We ran DFT-HSE06 on polar orthorhombic (Pca21) HfO2 with Y on 12.5% of the cation sites and compensating vacancies on 3.12% of the O sites (unstressed, disorder represented by a single Hf28Y4O62 quasirandom cell) (remark: not checked against measurements) and found that its bulk modulus (Voigt–Reuss–Hill average) is 203 GPa and its isotropic aggregate shear modulus, (G_V + G_R)/2 is 93 GPa.

When a parallel bilayer of HfS2 on H-MoTe2 in AbA BcA stacking (stacking written from the bottom layer up, anion sites capitalized, lattice mismatch fully accommodated by strain) is calculated with HSE06 on r2SCAN+rVV10 geometries (remark: not checked against measurements), the VB edge position at K relative to E_vac on the upper side is -5.311 eV, the layer-resolved VBM weight (layer 1, numbered bottom to top) is 100 %, the layer-resolved VBM weight (layer 2, numbered bottom to top) is 0.00 %, the vacuum-aligned CBM at M (top-side vacuum reference) is -5.010 eV, the wavefunction weight on layer 1 from the bottom at the conduction band edge E_c is 1 % and the wavefunction weight on layer 2 from the bottom at the conduction band edge E_c is 99 %.

We ran RPBE//r2SCAN+rVV10 on the etch step (*O)3Si(OH) + HF(g) + HF(g) → (*O)2SiF(OH) + *OH + HF(g) (HF breaking the Si-O back bond, with a second HF as the proton's relay) on amorphous SiO2 with an OH coverage of 4.1 nm⁻² (starting geometry around one Si atom: Si-O bonds of 1.60, 1.63, 1.64 and 1.64 Å, in a cell of 1.45 nm²) (remark: r2SCAN+rVV10 missed its lab check on barriers; one patch of a glass that a learned potential made; one site of one small amorphous model; the surface is metastable, as it has a lower form) and found that its forward activation barrier starting from the adsorbed reactant is 0.95 eV, its energy of the TS referenced to the separated reactants is 0.64 eV and its transition-state energy relative to the adsorbed products is 1.22 eV.

We ran DFT-PBEsol on antipolar orthorhombic (Pbca) Hf0.5Zr0.5O2 with La on 6.25% of the cation sites, Si on 3.12% of the cation sites and compensating vacancies on 1.56% of the O sites (stress-free, one quasi-random Zr15Hf14La2SiO63 cell) (remark: not checked against measurements) and found that its calculated band-gap energy (counting any defect levels) is 3.72 eV.